First-principles data

BeMg3TeS3 (R3m)
functional: DFT-r2SCAN
mean atomic volume: 22.7 Å^3/atom